Calculated properties

* YLaBC₂(100) surface in I4mm, 7.5 Å thick film: WC (remark: doubtful: it includes the strain energy of another functional's geometry) specific surface energy 1.65 J/m²
* AgPt₂(100) surface in P2₁/m, 8.1 Å thick film: PET-MAD-S 1.6 (machine-learned potential) specific surface energy 1.45 J/m²
* PdIrSi₂(010) surface in P2₁/m, 7.0 Å thick film: PET-OMat-S (machine-learned potential) specific surface energy 1.64 J/m²
* Ba2GaSnAs in P21/m, (100) surface, 22.6 Å film: PBEsol specific surface energy 0.31 J/m²
* GaAl4N5 in I4/m, (110) surface, 4.6 Å film: r2SCAN+D4 specific surface energy 2.95 J/m²
* MgNaRbO₂(001) surface in C2/c, 6.9 Å thick film: HSE06 specific surface energy 0.73 J/m²
* Ga₄Zn₃Mg₂(110) surface in Fmmm, 8.8 Å thick film: HSE06 (remark: doubtful: it includes the strain energy of another functional's geometry) specific surface energy 0.64 J/m²
* MoTa₂Ti₆(112̄0) surface in P3̄, 15.7 Å thick film: EAM (force field) (remark: doubtful) specific surface energy 1.60 J/m²
* Pd2Se3 in R-3c, (0001) surface, 10.9 Å film: PBEsol specific surface energy 0.23 J/m²
* Zr₄ScN₅(110) surface in I4/m, 5.1 Å thick film: r2SCAN+SOC (remark: doubtful: it includes the strain energy of another functional's geometry) specific surface energy 2.31 J/m²
* PtHf₆Se₂(101̄0) surface in P6̄2m, 6.4 Å thick film: SCAN+rVV10 (remark: doubtful: it includes the strain energy of another functional's geometry) specific surface energy 1.52 J/m²
* In₂PdSr₂(010) surface in C2/m, 8.8 Å thick film: PET-MAD-S 1.6 (machine-learned potential) specific surface energy 0.73 J/m²